Q: What does r2SCAN+rVV10 give for P21/c HfO₂ with 25% Zr on the cation sublattice in a layered arrangement that sequentially fills neighboring cation planes normal to the polar-phase a axis (stress-free, Hf24Zr8O64 cell)?
A: The ECN of Zr is 6.7, the average bond length of Zr is 2.139 angstrom, the ECN of Hf is 6.7, the average bond length of Hf is 2.127 angstrom, the ECN of O is 3.4 and the average bond length of O is 2.131 angstrom.

Task: estimate the r2SCAN+rVV10 result for monoclinic P21/c ZrO₂ (clamped to the polar phase's (101) plane at -2% biaxial strain, in its own lowest orientation) (remark: the monoclinic phase is strongly distorted).
Answer: ECN of Zr 6.2, average bond length of Zr 2.122 angstrom, ECN of O 3.2 and average bond length of O 2.126 angstrom